{"compound": "orthorhombic TeO2", "space_group": "Ima2, #46", "system": "(0 1 0) facet, film thickness 13.1 Å", "method": "LDA", "ionization energy [eV]": 7.16}
{"compound": "tetragonal MnNiCu2", "space_group": "I-4m2, #119", "system": "(1 0 0) facet, film thickness 7.2 Å", "method": "HSE06", "remark": "doubtful: it includes the strain energy of another functional's geometry", "surface energy [J/m²]": 1.53}
{"compound": "rhombohedral Pb7S6Se", "space_group": "R-3, #148", "system": "neutral lead vacancy (next to 6 S), 28-site supercell", "method": "vdW-DF-cx", "calculated widest gap near the Fermi level [eV]": 0.708, "calculated gap between filled and empty levels [eV]": 0.000}
{"compound": "Hf2TiSnTe2S6", "space_group": "Pm", "method": "r2SCAN+D3(BJ)", "density of states within about 0.4 eV of the Fermi level [states/eV per atom]": 0.193, "energy of mixing from Hf2TiSnS8 and Hf2TiSnTe8 in the P2/m structure [meV/atom]": 5.042}
{"compound": "rhombohedral In3Se4", "space_group": "R-3m, #166", "method": "LDA", "density of states within about 0.4 eV of the Fermi level [states/eV per atom]": 0.209}
{"compound": "tetragonal NbPdGa", "space_group": "I4mm, #107", "system": "(1 1 0) facet, film thickness 12.3 Å", "method": "HISS", "remark": "doubtful: it includes the strain energy of another functional's geometry", "surface energy [J/m²]": 2.00}
{"compound": "TiAl3-type Pd3In", "system": "substitutional scandium on the palladium site (site 2 of 2), 1-in-24 replacement", "method": "r²SCAN", "substitution energy [eV]": -1.40}
{"compound": "orthorhombic Ag3PSe4", "space_group": "Pmn21, #31", "system": "substitutional antimony on the selenium site (site 1 of 3), 1-in-16 replacement", "method": "vdW-DF-cx", "remark": "doubtful: it includes the strain energy of another functional's geometry", "substitution energy [eV]": 0.93}
{"compound": "hexagonal Ti4AlSnC2", "space_group": "P-6m2, #187", "system": "(11-20) facet, film thickness 6.2 Å", "method": "PBEsol", "surface energy [J/m²]": 2.48}
{"compound": "tetragonal Ru3CuAl4", "space_group": "P4/mmm, #123", "method": "HSE06", "bulk modulus [GPa]": 193}
{"compound": "rhombohedral ScIn2AlO6", "space_group": "R3, #146", "system": "neutral indium-on-aluminum antisite, relative to the pure elements, supercell of 40 atoms", "method": "PET-OMat-S (machine-learned potential)", "formation energy [eV]": 3.88}
{"compound": "orthorhombic Ba2SiS4", "space_group": "Ama2, #40", "system": "substitutional germanium on the silicon site, 1-in-4 replacement", "method": "PBEsol", "substitution energy [eV]": 1.07}